Simulation summary

TaRh₂ intermetallic (Pnma), (001) surface, 16.5 Å thin film by r2SCAN+SOC => calculated VBM–CBM gap 0.0 eV
tin zinc mercury sulfide (SnZn₂HgS₄) (P-42m) by HISS+SOC => calculated VBM–CBM gap 0.9 eV
Co₆Fe₃Al₂In intermetallic (Immm) by r2SCAN+rVV10 => calculated VBM–CBM gap 0.0 eV
Sc₃Rh₄Zn intermetallic (R-3m), (10-10) surface, 6.4 Å thin film by DFT-HSE06 => calculated VBM–CBM gap 0.0 eV
barium gallium silicide (Ba₃Ga₄Si₂) (C2/m) by DFT-PBEsol => calculated VBM–CBM gap 0.0 eV
VPt₂S₄Te₂ (C2/m), two-dimensional crystal, number of layers: 1 by DFT (LDA) => calculated VBM–CBM gap 0.0 eV
CaPt₂Ga₂ intermetallic (I4/mmm), (100) surface, 4.1 Å thin film by DFT-HSE06 => calculated VBM–CBM gap 0.0 eV
cesium lanthanum telluride (CsLaTe₂) (R3m), (11-20) surface, 11.7 Å thin film by DFT-r2SCAN => calculated VBM–CBM gap 1.8 eV
Sr2HfTe4 (Pbam), (100) surface, 8.2 Å film by DFT-HSE06 => calculated VBM–CBM gap 1.7 eV
Ta₆Al₇ intermetallic, (10-11) slab, t ≈ 13 Å, outermost Al atoms replaced with Ge by HISS => calculated VBM–CBM gap 0.0 eV
CaHgO2 (P63/mmc), (11-20) surface, 7.1 Å film by SOGGA => calculated VBM–CBM gap 2.2 eV
LaIrSb (P-62m), (10-10) surface, 6.5 Å film by DFT-HSE06 => calculated VBM–CBM gap 0.0 eV
CdI2 (P-3m1) by HSE06+D3 => calculated VBM–CBM gap 3.3 eV [experiment: CdI2 (phase not stated): band gap 3.1 eV (bulk)]
potassium lutetium oxide (KLuO₂) (P6₃/mmc), (11-20) surface, 8.4 Å thin film by HISS+SOC => calculated VBM–CBM gap 3.5 eV
Sr₃Zn₆Ga₃PbGe₂ (Fmm2) by DFT-PBEsol => calculated VBM–CBM gap 0.0 eV
WNi₂ intermetallic (P6/mmm) by DFT (LDA) => calculated VBM–CBM gap 0.0 eV